rMS-RPBEl predicts that the (11-20) surface of RuIr3 (space group R-3m) (12.1 Å film) has an electronic density of states near the Fermi level (within about 0.2 eV) of 1.209 states/eV per atom.
PBEsol gives a (001) film of thorium monocarbide (about 8 Å thick, with Nb for the outermost Th) an electronic density of states near the Fermi level (within about 0.2 eV) of 0.559 states/eV per atom.
r2SCAN predicts that LaIr₂GeP (1 0 0) (space group P4/nmm) (6.2 Å film) has an electronic density of states near the Fermi level (within about 0.2 eV) of 0.603 states/eV per atom.
PBEsol predicts that Ag₄Cu₃ (space group I4mm) has an electronic density of states near the Fermi level (within about 0.2 eV) of 0.281 states/eV per atom.
r²SCAN+SOC predicts that SrPd₂Ga (101̄0) (space group P6₃/mmc) (7.5 Å film) (remark: doubtful) has an electronic density of states near the Fermi level (within about 0.2 eV) of 0.289 states/eV per atom.
PBEsol gives the (010) surface of Mn5FeCo6 (space group Cmmm) (17.9 Å film) an electronic density of states near the Fermi level (within about 0.2 eV) of 0.979 states/eV per atom, a spin polarization ratio near the Fermi energy of 53.72 % and a highest spin magnetic moment among all atomic sites of 3.219 Bohr magnetons.
GAM gives Sc₄PdZnGa₂ (112̄0) (space group R3̄m) (11.7 Å film) an electronic density of states near the Fermi level (within about 0.2 eV) of 0.816 states/eV per atom.
PBEsol predicts that MoCr (0 1 0) (space group Cmmm) (10.7 Å film) has an electronic density of states near the Fermi level (within about 0.2 eV) of 0.962 states/eV per atom.
r²SCAN+SOC predicts that Rh₄PtGa₅ (1 1 0) (space group P4/mmm) (8.3 Å film) has an electronic density of states near the Fermi level (within about 0.2 eV) of 0.433 states/eV per atom.
HLE17 predicts that HfCu₂ (101̄1) (space group P6/mmm) (15.6 Å film) has an electronic density of states near the Fermi level (within about 0.2 eV) of 0.658 states/eV per atom.
HSE06 gives the (100) surface of YNbSi (space group P4/nmm) (7.9 Å film) an electronic density of states near the Fermi level (within about 0.2 eV) of 0.596 states/eV per atom.
PBEsol gives a (100) film of BaPd2Sb2 (about 7 Å thick) an electronic density of states near the Fermi level (within about 0.2 eV) of 0.703 states/eV per atom.
HSE06 predicts that a (110) film of LaCoPdP₂ (about 8 Å thick ({100} on the underlying tetragonal axes), with Fe for the outermost Co) has an electronic density of states near the Fermi level (within about 0.2 eV) of 0.311 states/eV per atom, a spin polarization ratio near the Fermi energy of -1.56 % and a highest spin magnetic moment among all atomic sites of 2.780 Bohr magnetons.
r²SCAN+D3(BJ) predicts that Ir₅ZnAl₄ (space group P4/mmm) has an electronic density of states near the Fermi level (within about 0.2 eV) of 0.118 states/eV per atom.
r2SCAN predicts that Zr₄N₅ (0 0 1) (space group C2/m) (13.6 Å film) has an electronic density of states near the Fermi level (within about 0.2 eV) of 0.212 states/eV per atom.
HSE06 predicts that the (100) surface of SrZnIn2Sn (space group I4mm) (9.5 Å film) has an electronic density of states near the Fermi level (within about 0.2 eV) of 0.410 states/eV per atom.